Simulation summary

Q: What does DFT-HSE06 give for the $\mathrm{Ga_{Zr}}$–$\mathrm{V_{O}}$ complex in monoclinic zirconia (P2$_{1}$/c) (charge -2, spin 1/2, on the O site with 3 Zr at a mean 2.09 Å, about C1 symmetry, nucleus: O with 3 Zr at 2.04 to 2.18 Å, 3.82 Å from the atom with the most spin)?
A: The isotropic ¹⁷O hyperfine coupling a is -6.20 MHz, the axial ¹⁷O hyperfine coupling b (A∥ = a + 2b) is -0.78 MHz, the quadrupole coupling eQVzz/h of ¹⁷O is 1.01 MHz, the field-gradient asymmetry η is 0.71, the net spin on the atom (in its Voronoi cell) is 0.015 electrons and the net s spin on the atom (in its PAW sphere) is 0.001 electrons.

Task: estimate the r2SCAN-D4//ωB97X-D3(BJ) result for the gas-phase dissociation CrO2(OEt)2 → CrO2(OEt) + OEt (remark: not checked against measurements; the double hybrid and the other functionals disagree; a structure keeps a stray imaginary mode).
Answer: bond dissociation energy at 0 K 3.32 eV

Q: What does DFT-HSE06 give for $\mathrm{Ta_{Ga}}$ in gallium phosphide (GaP) (charge 0, spin 1, about Td symmetry, nucleus: Ga with 4 P at 2.36 Å, 7.72 Å from the atom with the most spin, mean of 12 alike)?
A: The net spin on the atom (in its Voronoi cell) is 0.002 electrons and the net p spin on the atom (in its PAW sphere) is 0.001 electrons.

Task: estimate the DFT-r2SCAN result for an O atom (bonded to 3 In; 2.35 Å from the defect) at interstitial H (charge +1; as a hydroxyl; nearest metals In at 2.7 Å, In at 2.7 Å, In at 2.7 Å, In at 3.2 Å and In at 3.8 Å) in In$_{2}$O$_{3}$ (amorphous) (remark: not checked against measurements; a learned potential made the glass; the structure isn't a minimum in HSE06; without the cell's charged background, about 0.2 eV higher per unit of positive charge; with the core hole its sign may differ).
Answer: initial-state O 1s binding-energy shift (relative to its element's mean in the defect-free film) -0.12 eV and initial-state O 1s binding-energy shift (relative to the same atom without the defect) 0.26 eV

Task: estimate the DFT-r2SCAN result for W on Ta's site in TaN (P-62m) (the lowest of the inequivalent sites).
Answer: Bader charge of W 0.79 e, magnetic moment of W 0 μB, relaxation volume -1.0 Å³ and shortest W-N distance 2.01 Å

Task: estimate the HSE06 on r2SCAN geometries result for an In atom (bonded to 5 O; 2.98 Å from the defect) at an O vacancy holding one H (charge -1; as H on metal; the missing O was bonded to 5 Zn; nearest metals Zn at 1.8 Å, Zn at 1.9 Å, Zn at 2.1 Å, Zn at 2.2 Å and Zn at 2.3 Å) in amorphous In-Zn oxide (In:Zn = 1:2) (remark: such values missed their lab check, which had only other elements; a learned potential made the glass; it may ionize in a larger cell; metals trap two of the electrons, and in HSE06 such forms are almost never as stable as charge +1; the sign means little, as η is near 1).
Answer: quadrupole coupling C_Q of ¹¹⁵In -120 MHz

Q: What does HSE06 on r2SCAN+rVV10 geometries give for wurtzite AlN with 4.17% Be and 4.17% Sn on the cation sublattice (unstressed, one Al$_{44}$Be$_{2}$Sn$_{2}$N$_{48}$ SQS, +P to −P along the lowest unconstrained path located, 48 f.u. switched)?
A: The calculated band gap (at the transition state) is 4.51 eV.

Q: What does DFT-r2SCAN give for an O atom (bonded to 1 Ga and 2 Zn; 3.26 Å from the defect) at an O vacancy holding one H (charge +1; as H on metal; the missing O was bonded to 3 Ga; nearest metals Ga at 1.6 Å, Ga at 2.7 Å, Ga at 3.2 Å, Ga at 3.4 Å and Zn at 3.4 Å) in amorphous Ga-Zn mixed oxide with a molar Ga-to-Zn ratio of 2:1 (remark: not checked against measurements; a learned potential made the glass; without the cell's charged background, about 0.2 eV higher per unit of positive charge; with the core hole its sign may differ)?
A: The initial-state O 1s binding-energy shift (relative to its element's mean in the defect-free film) is -0.31 eV and the initial-state O 1s binding-energy shift (relative to the same atom without the defect) is 0.18 eV.

Q: What does r2SCAN ΔSCF on r2SCAN+rVV10 geometries give for a surface Ta atom (bonded to 6 O; 3.8 Å below the adsorbate-free surface's top heavy atom) beside intact adsorbed HfCl4 on amorphous Ta$_{2}$O$_{5}$ with 4.7 OH groups/nm² (surface coverage 0.79 nm⁻²) (remark: its lab check passed, but had no case like this; one small patch, and a learned potential made the glass; the surface is metastable, as it has a lower form; its calibration, in a metal, may not carry over; less sure for a transition metal in a compound)?
A: The core-level Ta 4f7/2 binding energy (from the vacuum level of the adsorbate-free surface, calibrated to one measured line) is 30.98 eV.

Task: estimate the rev-vdW-DF2 result for the reaction NiCl* → Ni* + Cl* on Ni/Si-terminated NiSi(010) (axes b < a < c) (remark: this method puts whole depositions too far uphill).
Answer: reaction energy (each species adsorbed separately) -0.16 eV

Task: estimate the r2SCAN+rVV10 result for the reaction Si-Si + NH3 → Si-NH2 + H-Si of one molecule with one Si-Si bond in silicon-rich hydrogenated amorphous silicon nitride (SiN:H) with 13% H (modelled as Si52N56H16) (at one 2.37 Å bond picked for a low product, with the attacked Si bonded to 3 N and 1 Si, and the leaving Si to 3 N and 1 Si at angles of 98°, 98° and 117° to the bond) (remark: not checked against measurements; the glass is a bond-switching model; other bonds change too).
Answer: energy of the molecule beside the bond before it reacts (relative to the free gas and the empty glass) 1.21 eV

Q: What does r2SCAN-D4/SMD//B3LYP-D4 give for the aqueous reaction between the OH⁻ anion and SiH(SiH$_{3}$)$_{2}$-H (a cluster analogue of silicon) that breaks the Si–H bond (plus 2 explicit H2O, etchant conc. 1 M, proceeding associatively) (remark: this method missed its lab check; no saddle was found, so a constrained structure stands in for it)?
A: The Gibbs energy of the second transition state relative to the separated reactants (Si-H breaks, 25 °C) is 47.4 kJ/mol.

Task: estimate the DFT-r2SCAN result for an O atom (bonded to 3 In; 3.13 Å from the defect) at interstitial H (charge +1; as a hydroxyl; nearest metals Zn at 2.3 Å, In at 2.6 Å, In at 2.7 Å, In at 2.8 Å and In at 3.0 Å) in amorphous In-Zn mixed oxide with a molar In-to-Zn ratio of 2:1 (remark: such values missed their lab check; a learned potential made the glass).
Answer: quadrupole coupling C_Q of ¹⁷O 4.89 MHz and field-gradient asymmetry η 0.63

Task: estimate the DFT-r2SCAN result for the recoil ejection of H from the surface of clean Ge(100)-p(2×2) buckled-dimer surface after addition of 1.6 HF per nm² (H recoil perpendicular to and away from the surface, site 0.15 Å below the outermost atom, 1 H–Ge surface bond, cell area 1.28 nm², 0 K).
Answer: length of its H-Ge bond to the surface (before the kick) 1.54 Å and Bader charge of the kicked H (before the kick) -0.25 e

Task: estimate the DFT-r2SCAN result for W_Ni at the Σ5 (310)[001] STGB of CsCl-type NiAl (area per solute atom of 0.78 nm²) (remark: not checked against measurements; the host has moments that may be an artifact).
Answer: free-surface segregation energy from a substitutional site in bulk NiAl (negative if bound) (solute left where the cleavage finds it) 0.14 eV

Q: What does DFT-PBEsol give for polar orthorhombic (Pca21) Hf$_{0.5}$Zr$_{0.5}$O$_{2}$ with Sr on 3.12% of the cation sites and compensating vacancies on 1.56% of the O sites (film orientation (001), biaxial strain +3%, one Zr$_{16}$Hf$_{15}$SrO$_{63}$ SQS, switching path: uniform, via Pbcm, oxygen through the cation planes) (remark: not checked against measurements)?
A: The switching barrier is 155.9 meV per formula unit, the energy of the reversed state relative to the start, with the dopants left in place is 0.8 meV per formula unit and the spontaneous polarization (half the charge switched along c) is 71.2 μC/cm².